{"formula": "antipolar orthorhombic Pbca ZrO2 with a cerium cation fraction of 12.5%", "case": "epitaxially strained to the (111) plane of the polar phase at -2% biaxial strain, in its own lowest-energy orientation, single Zr28Ce4O64 SQS", "xc": "HSE06 on r2SCAN+rVV10 geometries", "remark": "not checked against measurements", "energy difference from the polar Pca2_1 film, E − E_film(Pca2_1) [meV per formula unit]": -3.4}
{"formula": "gas-phase reaction ScBr3 + PH3 → Sc(PH2)Br2 + HBr", "xc": "collision-limit rate theory on PBE0-D3(BJ)//ωB97X-D3(BJ)", "remark": "the same calculation in ωB97M-V missed its lab check on rates; no saddle was found, and the real rate may be far lower", "log10 of an upper limit on the rate constant (cm³ molecule⁻¹ s⁻¹) at 100 °C in the high-pressure limit": -29.6, "log10 of an upper limit on the rate constant (cm³ molecule⁻¹ s⁻¹) at 200 °C in the high-pressure limit": -25.0, "log10 of an upper limit on the rate constant (cm³ molecule⁻¹ s⁻¹) at 300 °C in the high-pressure limit": -22.0, "log10 of an upper limit on the rate constant (cm³ molecule⁻¹ s⁻¹) at 400 °C in the high-pressure limit": -19.9}
{"formula": "clean W(110) surface after addition of 10.6 H/nm²", "case": "recoil ejection of WH from the surface, single trajectory, E_recoil = 11.46 eV, whole-group kick of WH (shared ligands counted) outward along the normal, 10 W-W + 2 W-H + 2 H-W anchoring bonds, W depth 1.06 Å below the highest atom, 0.85 nm² cell at 0 K, departing fragment = kicked atoms + attached ligands − anything broken off", "xc": "r2SCAN molecular dynamics", "fragment rise at 170.28 fs [Å]": 3.50, "fragment rise at 222.61 fs [Å]": 4.00, "fragment rise at 281.18 fs [Å]": 4.50}
{"formula": "tetragonal P4mm BaTiO3(001) ferroelectric capacitor with Pt(001) electrodes under short-circuit boundary conditions", "case": "17 cation planes thick, ending in BaO, fcc Pt strained to fit the film, abrupt single-domain model, with Ca in place of all the outermost cations at its top interface, polarized away from the top interface, reached by spontaneous reversal from the opposite polarity", "xc": "LDA on r2SCAN+rVV10 geometries", "remark": "not checked against measurements", "Ez in the film (+z along the out-of-plane polarization) [MV/cm]": 0.4}
{"formula": "amorphous In-Ga-Zn-O (In:Ga:Zn = 2:1:2)", "case": "O atom (bonded to 3 In and 1 Zn; 3.87 Å from the defect) at two interstitial H from a split H2 (charge 0; as one H on metal and a hydroxyl; the metals nearest to either H are Zn at 1.6 Å, In at 2.7 Å, In at 2.8 Å, Zn at 2.8 Å and In at 3.1 Å)", "xc": "HSE06 on r2SCAN geometries", "remark": "such values missed their lab check; a learned potential made the glass", "¹⁷O QCC (C_Q) [MHz]": 2.24}
{"formula": "Sc segregated to the coincidence interface between Cu(111) and Ru(0001)", "case": "one solute per 0.72 nm² of interface, lattice-matched at 13:12 surface cells with a 16.1° twist, mismatch strain of -2.7% and -2.7% taken up by Ru", "xc": "r2SCAN", "remark": "not checked against measurements; an idealized interface, with no sites tried inside the Ru; the conductor would break within itself first", "free-surface segregation energy of a solute from a substitutional site in bulk Cu to the Cu fracture surface (negative if bound) [eV]": -0.51}
{"formula": "reaction Ru(cymene)(tmm)* → Ru(cyclo[C(CH(CH3)2)CHCHC(CH2)CHCH])(tmm)* + H* on Ru(0001) precovered with 7.5 O per nm²", "case": "1.59 nm² cell, cymene: p-cymene, tmm: trimethylenemethane", "xc": "harmonic transition-state theory on rev-vdW-DF2", "remark": "this method missed its lab check on clean surfaces' barriers; the barrier may be too high, as the path starts above the reactants' lowest state; any barrier to entering the layer is left out; may be too fast, as any rise to the separated fragments isn't counted", "log10 of the reactive sticking probability at 300 °C, assuming no blocking by the layer": 0.0}
{"formula": "HfZrO4", "sg": "Pc", "case": "Ga-Ta pair (Ga_Hf–Ta_Hf), polar orthorhombic phase, Hf and Zr in alternate (001) planes, charge 0, atom: Ta with 7 O at 1.93 to 2.24 Å, part of the defect", "xc": "PBEsol ΔSCF on r2SCAN geometries", "remark": "such values missed their lab check, which had only other elements; the frozen core may make Ta's shifts 10 to 20% too large", "Ta 4f core-level binding energy shift relative to substitutional Ta on the Hf site in charge state +1 [eV]": -0.31}
{"formula": "near-interfacial V_O (H added) in SiO2/Si(001)", "case": "5.3 Å into the a-SiO2 from interface 1", "xc": "HSE06", "remark": "one site in one model; not checked against measurements", "Eb(H) at constant q = +1 (vs. free H atom, Eb > 0 means bound) [eV]": 5.03, "Eb(H) at constant q = 0 (vs. free H atom, Eb > 0 means bound) [eV]": 0.84, "energy gained on binding a free hydrogen atom when the Fermi level lies at the valence band maximum of silicon [eV]": 1.83, "binding energy relative to an isolated H atom with the Fermi level at Si midgap (positive = bound) [eV]": 1.27, "binding energy relative to an isolated H atom with the Fermi level at the Si conduction band minimum (positive = bound) [eV]": 0.84}
{"formula": "beta-Ga2O3", "sg": "C2/m", "case": "S-vacancy pair (S_O–V_O), at O sites with 3 Ga neighbors (average 1.91 Å) and 3 Ga neighbors (average 1.91 Å), spin moment 0 μB in the +2 charge state and 1 μB in the +1 charge state, with the +2 charge state in a metastable structure", "xc": "HISS", "remark": "one charge is never the lowest (negative U); one vibration describes it poorly; such values missed their lab check", "Huang–Rhys factor on the q = +2 potential energy surface, starting from the q = +1 structure": 89, "effective phonon energy ħΩ in charge state +2, along the +2/+1 configuration coordinate [meV]": 15, "effective phonon energy ħΩ in charge state +1, along the +2/+1 configuration coordinate [meV]": 23}
{"formula": "HfSiO4", "sg": "I41/amd", "case": "Co atom occupying a Hf lattice site (Co_Hf), charge -2, spin 3/2, about Cs symmetry, nucleus: Si with 4 O at 1.60 to 1.63 Å, 3.49 Å from the atom with the most spin", "xc": "DD-PBE0 on HSE06 geometries", "net spin within the atom's Voronoi cell [electrons]": 0.003}
{"formula": "zinc-blende ZnS", "case": "Sr atom occupying a Zn lattice site (Sr_Zn)", "xc": "r2SCAN", "Bader charge of the Sr atom in charge state 0 [e]": 1.48}
{"formula": "a-InGaO (In:Ga = 1:5)", "case": "O atom (neighbours Ga at 1.93 Å (which has 4 O), Ga at 1.96 Å (4 O), Ga at 2.00 Å (5 O); 1.98 Å from the defect) at an O vacancy (charge +2; the missing O was bonded to 3 Ga; nearest metals Ga at 1.8 Å, Ga at 2.0 Å, Ga at 2.3 Å, Ga at 2.5 Å and Ga at 3.2 Å)", "xc": "r2SCAN ΔSCF", "remark": "not checked against measurements; a learned potential made the glass; includes a lasting rearrangement of the glass; without the cell's charged background, about 0.2 eV higher per unit of positive charge", "core-electron binding energy shift ΔCEBE of O 1s from the O mean in the defect-free film [eV]": 0.39}
{"formula": "gas-phase dissociative ionization e⁻ + V(tBu)Cl3 → V(tBu)Cl2 + Cl⁺ + 2 e⁻", "xc": "ωB97M-V//ωB97X-D3(BJ)", "remark": "not checked against measurements", "thermochemical threshold Eth(0 K) [eV]": 16.31}
{"formula": "model 2 of the amorphous SiO2/amorphous InGaZnO4 heterostructure", "case": "O atom (bonded to 2 Si at 1.60 to 1.64 Å with an angle of 123°; 3.5 Å from the defect's centre; 5.9 Å into the amorphous SiO2 from the other interface) at an O vacancy (charge 0; 5.7 Å into the amorphous SiO2 from the interface) in a stack", "xc": "HSE06 ΔSCF", "remark": "atoms' shifts narrowly missed their lab check; one small model of the interface; includes this model's interface dipole", "O 1s core-level shift with respect to the mean binding energy in the interior of a-InGaZnO4 without the defect [eV]": 1.37}
{"formula": "zinc-blende GaAs", "sg": "F-43m", "case": "O on As's site next to Se on As's site, charge +1, spin 1/2, about Cs symmetry, nucleus: As with 4 Ga at 2.45 to 2.47 Å, 10.24 Å from the atom with the most spin", "xc": "DD-PBE0 on HSE06 geometries", "remark": "this charge is never the stable one; rough, as it's sensitive to the k-mesh", "eQV_zz/h at the ⁷⁵As nucleus [MHz]": -9.75}
{"formula": "a-InZnO (In:Zn = 1:5)", "case": "O atom (bonded to 4 Zn at 1.92 to 2.12 Å), quenched structure 6, no defects", "xc": "r2SCAN with semicore states", "remark": "such values missed their lab check; a learned potential made the glass; the sign means little, as η is near 1", "¹⁷O QCC (C_Q) [MHz]": -2.06}
{"formula": "reaction Hf(CH3O)(MeCp)2* → Hf(MeCp)2* + CH3O* on Si-terminated HfSi(210) (axes b < c < a)", "xc": "optB88-vdW//rev-vdW-DF2", "remark": "this method puts whole depositions too far uphill", "reaction energy at infinite separation of the adsorbed species [eV]": 0.97}
{"formula": "amorphous In-Ga-Zn-O (In:Ga:Zn = 3:2:1)", "case": "In atom (with a share of the trapped electrons; neighbours O at 2.10, 2.20, 2.27, 2.40 and 2.53 Å; nearest metal In at 3.00 Å; 1.9 Å from the defect) at an O vacancy (charge 0; the missing O was bonded to 3 In and 1 Ga; nearest metals In at 1.9 Å, In at 2.1 Å, In at 2.4 Å, Ga at 2.4 Å and Ga at 3.7 Å)", "xc": "HSE06 on r2SCAN geometries", "remark": "such values missed their lab check, which had only other elements; a learned potential made the glass; it may ionize in a larger cell; the sign means little, as η is near 1", "nuclear quadrupole interaction constant C_Q(¹¹⁵In) [MHz]": 345, "quadrupolar asymmetry parameter ηQ": 0.91}
{"formula": "diamond cubic Si", "case": "Pt-Na pair (Pt_Si–Na_i), charge state 0, total spin 1/2, approximate point group C1", "xc": "DD-PBE0 on HSE06 geometries", "remark": "the ground state is unsure", "total spin-up minus spin-down population of the Na atoms [electrons]": 0.01, "total spin-up minus spin-down population of the Pt atoms [electrons]": 0.19, "total spin-up minus spin-down population of the Si atoms [electrons]": 0.80}
{"formula": "O vacancy holding one H in amorphous In-Sc oxide (In:Sc = 5:1)", "case": "mean across sites", "xc": "HSE06 + transition-state theory with r2SCAN prefactors", "remark": "a learned potential made the glass; not checked against measurements; in r2SCAN it would probably ionise first at some sites", "base-10 logarithm of the transition-state-theory rate (per second) for metal-bound H to hydroxyl conversion over the lowest barrier, q = +1, 100 °C": -5.8, "base-10 logarithm of the transition-state-theory rate (per second) for metal-bound H to hydroxyl conversion over the lowest barrier, q = +1, 250 °C": -0.4, "base-10 logarithm of the transition-state-theory rate (per second) for metal-bound H to hydroxyl conversion over the lowest barrier, q = +1, 400 °C": 2.7}
{"formula": "gaseous Zn(NiPr2)", "case": "name: (diisopropylamido)zinc", "xc": "binary-encounter-Bethe (BEB) theory on G0W0 levels//ωB97X-D3(BJ)", "remark": "not checked against measurements", "E(σ_max) for electron-impact ionization [eV]": 76}
{"formula": "clean (-111) facet of monoclinic HfO2", "case": "reaction ZrCp(NMe2)3 → Zr(C5H5)(NMe2)2* + NMe2* (dissociative adsorption), lateral cell area of 1.31 nm²", "xc": "r2SCAN+rVV10", "remark": "not checked against measurements; a more strongly bound state lies off this path", "ΔE_ads before reaction (negative if bound) [eV]": -2.91}
{"formula": "monoclinic ZrO2", "sg": "P21/c", "case": "Si-Si pair (Si_Zr–Si_Zr), charge +1, spin 1/2, about C1 symmetry, nucleus: O with 4 Zr at 2.15 to 2.37 Å, 2.5 Å from the atom with the most spin", "xc": "PBEsol on HSE06 geometries", "Fermi contact hyperfine coupling a_iso of ¹⁷O [MHz]": -12.6, "¹⁷O anisotropic HFCC A_aniso (A∥ = A_iso + 2A_aniso) [MHz]": -8.84, "¹⁷O quadrupolar coupling constant CQ [MHz]": -0.90, "net spin within the atom's Voronoi cell [electrons]": 0.055}
{"formula": "diamond-cubic Ge", "case": "Sb-vacancy pair (Sb_Ge–V_Ge), at the measured lattice, charge -2, spin 1/2, about Cs symmetry, nucleus: Ge with 4 Ge at 2.45 to 2.46 Å, 4.28 Å from the atom with the most spin, mean of 2 alike", "xc": "r2SCAN on HSE06 geometries", "remark": "probably depends on the cell's size; the isotropic part lacks core polarization", "a_iso(⁷³Ge) [MHz]": -3.77, "anisotropic ⁷³Ge hyperfine coupling constant b (A∥ = a + 2b) [MHz]": -1.16}
{"formula": "O vacancy complexed with NH near the o-Hf0.5Zr0.5O2(100)/a-SiO2 heterointerface", "case": "d = 0.3 Å from interface 1, in the o-Hf0.5Zr0.5O2 region", "xc": "r2SCAN", "remark": "one site in one model; shallow levels aren't counted; the passivant doesn't stay bonded at the defect; the defect moves or rebonds away from this site; includes a wider rearrangement of the stack; its depth differs with its charge", "favored charge state at EF = EV of orthorhombic Hf0.5Zr0.5O2 [e]": 5, "stable charge q for EF at the CBM of orthorhombic Hf0.5Zr0.5O2 [e]": 0.00}
{"formula": "bulk InAs (F-43m) in which 1.56% of the indium sites are occupied by mercury (impurity density 2.8×10²⁰ cm⁻³)", "case": "periodic neutral dopants, pristine r2SCAN+rVV10 cell", "xc": "r2SCAN", "remark": "the same calculation in HSE06 missed its lab check", "SOC correction to m*_opt for the undoped host with rigid bands filled to the same hole density [%]": 21}
{"formula": "amorphous Al2O3 surface with OH at an areal density of 7.2 nm⁻²", "case": "N atom (bonded to 2 H and C, and to Al of the surface) of intact adsorbed EtNH2, coverage 0.90 × 10¹⁴ cm⁻²", "xc": "HSE06 ΔSCF on r2SCAN+rVV10 geometries", "remark": "not checked against measurements; one small patch, and a learned potential made the glass; the surface is metastable, as it has a lower form", "core-level N 1s binding-energy shift (relative to N bonded to 2 H and C in gaseous EtNH2) [eV]": 1.18}
{"formula": "gas-phase dissociative electron attachment e⁻ + Ir(iPr-amd)(C2H4) → Ir(iPr-amd)⁻ (rearranged) + C2H4", "case": "iPr-amd: N,N'-diisopropylacetamidinato", "xc": "ωB97M-V//ωB97X-D3(BJ)", "remark": "not checked against measurements; includes a large, rough spin-orbit shift; a ground state's spin is unsure", "thermochemical threshold Eth(0 K) [eV]": 1.78}
{"formula": "TaN", "sg": "P-62m", "case": "Rh diffusion via vacancies, replacing tantalum, with a tantalum-site vacancy as its partner", "xc": "RPBE on r2SCAN geometries", "remark": "the same calculation in r2SCAN missed its lab check; may not be converged with the cell's size", "activation energy for diffusion with a frozen-in vacancy concentration [eV]": 3.19}
{"formula": "NiSi2", "sg": "Fm-3m", "case": "K diffusion via vacancies, replacing silicon, with a silicon-site vacancy as its partner", "xc": "optB86b-vdW on r2SCAN geometries", "remark": "the same calculation in r2SCAN missed its lab check", "activation energy for diffusion with a frozen-in vacancy concentration [eV]": 0.37}
{"formula": "clean Ge(001)-(2×1) apart from the reaction site", "case": "reaction I* + H* → HI(g) (recombinative desorption) at the two atoms of one dimer (Ge-I and Sn-H), lateral cell area of 2.56 nm²", "xc": "transition-state theory on RPBE//r2SCAN+rVV10", "remark": "r2SCAN+rVV10 missed its lab check on barriers", "log k (base 10, s⁻¹), 300 °C": 3.3, "log k (base 10, s⁻¹), 400 °C": 4.8, "log k (base 10, s⁻¹), 500 °C": 5.9}